DFT results

Sr4P2Se (space group Fd-3m, #227); r2SCAN+rVV10; main component Vzz of the EFG tensor at Sr -3.14 ×10²¹ V/m²; Sr quadrupolar asymmetry parameter ηQ 0.00; magnitude of the Sr quadrupole coupling constant 23.2 MHz; highest nuclear quadrupole resonance frequency of strontium 3.86 MHz; main component Vzz of the EFG tensor at P -2.47 ×10²¹ V/m²; P quadrupolar asymmetry parameter ηQ 0.00
ScHfBi (space group I4/mmm, #139); r²SCAN; ε′(633 nm) 1.0; imaginary part of the dielectric function at 633 nm 14
NaTbSe2 (space group R-3m); HSE06 (remark: 4f levels left out); computed band gap 2.59 eV
LaSi (space group Cmcm); r²SCAN; main component Vzz of the EFG tensor at Si -3.36 ×10²¹ V/m²; Si quadrupolar asymmetry parameter ηQ 0.77
InTi5Te8 (space group C2/m, #12); r2SCAN+rVV10; plasma energy 1.22 eV; vF,rms 2.09 ×10⁵ m/s; interconnect figure of merit ρλ 75.3 ×10⁻¹⁶ Ω m²; smallest intraband plasma frequency 0.51 eV; maximum Drude plasma frequency 1.93 eV; ρ × λ (best axis) 32.1 ×10⁻¹⁶ Ω m²
tin triphosphide (space group R-3m, #166); r²SCAN; CIELAB lightness L* 70; CIE a* 1; colour coordinate b* -5; CIELAB chroma C* 5
TbCo3B2 (space group P6/mmm, #191); r²SCAN; maximum ρλ over the transport axes 40.6 ×10⁻¹⁶ Ω m²
Ba2AgZn2Al (space group Ibam, #72); r²SCAN; ε′(633 nm) -5.4; imaginary part of the dielectric function at 633 nm 17